{"compound": "ordered GaP0.75As0.25", "space_group": "P-4m2", "method": "GFN1-xTB (tight binding)", "lowest Γ-point phonon frequency excluding acoustic modes (imaginary reported as negative) [cm^-1]": 65.72}
{"compound": "rutile-type vanadium(II) fluoride", "method": "PBE", "lowest Γ-point phonon frequency excluding acoustic modes (imaginary reported as negative) [cm^-1]": 66.13}
{"compound": "WSSe", "space_group": "P-3m1", "method": "PBE+D3(BJ)", "lowest Γ-point phonon frequency excluding acoustic modes (imaginary reported as negative) [cm^-1]": 27.78}
{"compound": "CdI2-type hafnium disulfide", "system": "-3% equibiaxial strain in (0001)", "method": "MACE-MPA-0+D3(BJ) (machine-learned potential)", "lowest Γ-point phonon frequency excluding acoustic modes (imaginary reported as negative) [cm^-1]": 188.8}
{"compound": "ordered Ga0.5Al0.5N", "space_group": "P4/mmm", "method": "PET-MAD-S 1.6+D3(BJ) (machine-learned potential)", "lowest Γ-point phonon frequency excluding acoustic modes (imaginary reported as negative) [cm^-1]": 236.1}
{"compound": "Na2GeWSe6", "space_group": "R3", "method": "PET-OMat-S (machine-learned potential)", "lowest Γ-point phonon frequency excluding acoustic modes (imaginary reported as negative) [cm^-1]": -43.75}
{"compound": "SnPtSe4", "system": "sheet, -1.2% uniaxial strain in its plane, at right angles to a shortest lattice vector", "method": "PET-OMAD-S+D3(BJ) (machine-learned potential)", "lowest Γ-point phonon frequency excluding acoustic modes (imaginary reported as negative) [cm^-1]": 74.79}
{"compound": "WP", "space_group": "P-6m2", "system": "+3% biaxial strain in the (0001) plane", "method": "PBE", "lowest Γ-point phonon frequency excluding acoustic modes (imaginary reported as negative) [cm^-1]": 357.5}
{"compound": "wurtzite indium arsenide", "system": "-3% equibiaxial strain in (0001)", "method": "PBE", "lowest Γ-point phonon frequency excluding acoustic modes (imaginary reported as negative) [cm^-1]": 37.93}
{"compound": "Ag2Nb4O11", "space_group": "C2/m", "method": "SevenNet-0+D3(BJ) (machine-learned potential)", "lowest Γ-point phonon frequency excluding acoustic modes (imaginary reported as negative) [cm^-1]": 39.06}
{"compound": "trigonal tellurium", "system": "ε_[11-20] = +2%, uniaxial", "method": "MACE-MPA-0+D3(BJ) (machine-learned potential)", "remark": "doubtful: it relaxed to a cell whose proportions differ from the given one's by over 8%", "lowest Γ-point phonon frequency excluding acoustic modes (imaginary reported as negative) [cm^-1]": 66.05}
{"compound": "Nb2Se5", "space_group": "Pmmn", "method": "PBEsol", "lowest Γ-point phonon frequency excluding acoustic modes (imaginary reported as negative) [cm^-1]": 15.08}
{"compound": "LaScAl2O6", "space_group": "Fm-3m", "method": "SevenNet-l3i5 (machine-learned potential)", "lowest Γ-point phonon frequency excluding acoustic modes (imaginary reported as negative) [cm^-1]": -298.7}
{"compound": "Hg3Zn3P4", "space_group": "P-43m", "method": "PET-OMat-S (machine-learned potential)", "lowest Γ-point phonon frequency excluding acoustic modes (imaginary reported as negative) [cm^-1]": -43.57}
{"compound": "Ca2ZrTiO6", "space_group": "Pmm2", "method": "rigid-ion Morse (force field)", "remark": "doubtful: it relaxed to a cell whose proportions differ from the given one's by over 8%", "lowest Γ-point phonon frequency excluding acoustic modes (imaginary reported as negative) [cm^-1]": 24.25}
{"compound": "hexagonal sodium antimonide", "method": "PBE", "lowest Γ-point phonon frequency excluding acoustic modes (imaginary reported as negative) [cm^-1]": 51.25}
{"compound": "PbGeCSi", "space_group": "R3m", "method": "SevenNet-l3i5 (machine-learned potential)", "lowest Γ-point phonon frequency excluding acoustic modes (imaginary reported as negative) [cm^-1]": 27.42}
{"compound": "Hf2ZrS6", "space_group": "C2/m", "system": "(001) plane strained biaxially by -4.5%, remaining dimensions unchanged", "method": "PET-OMat-S+D3(BJ) (machine-learned potential)", "lowest Γ-point phonon frequency excluding acoustic modes (imaginary reported as negative) [cm^-1]": 58.28}
{"compound": "CuPt-ordered GaAlAs2", "space_group": "R3m", "system": "-1.5% uniaxial strain along [0001]", "method": "CHGNet 0.3.0 (machine-learned potential)", "lowest Γ-point phonon frequency excluding acoustic modes (imaginary reported as negative) [cm^-1]": 23.89}
{"compound": "HfGe2SiO8", "space_group": "P2", "method": "PBE", "lowest Γ-point phonon frequency excluding acoustic modes (imaginary reported as negative) [cm^-1]": 115.2, "mean clamped-ion dielectric constant": 4.547, "static refractive index n(0) averaged over directions": 2.132}
{"compound": "ordered Hg0.5Zn0.5Se", "space_group": "R3m", "method": "PET-OMat-S (machine-learned potential)", "lowest Γ-point phonon frequency excluding acoustic modes (imaginary reported as negative) [cm^-1]": 33.63}
{"compound": "spinel CdCr2S4", "space_group": "Fd-3m", "system": "+2.25% biaxial strain in the (001) plane", "method": "PET-OMat-S (machine-learned potential)", "lowest Γ-point phonon frequency excluding acoustic modes (imaginary reported as negative) [cm^-1]": 79.56}
{"compound": "boron nitride", "space_group": "P-6m2", "method": "rev-vdW-DF2", "lowest Γ-point phonon frequency excluding acoustic modes (imaginary reported as negative) [cm^-1]": 48.89}
{"compound": "ordered Mg0.5Zn0.5SiO3", "space_group": "R3", "method": "rigid-ion Morse (force field)", "lowest Γ-point phonon frequency excluding acoustic modes (imaginary reported as negative) [cm^-1]": 172.7}